## hydroxylated monoclinic HfO2(001), with 7.6 bridging OH per nm², after adsorbing 3.8 HCl per nm², 1.05 nm² cell
r2SCAN+rVV10 results
remark: from a provisional projection
mean ICOHP of the intact back bonds to Hf before the modification (surface O bonded to 1 H of the added atoms): -6.67 eV
mean ICOHP of the intact back bonds to Hf after the modification (surface O bonded to 1 H of the added atoms): -4.95 eV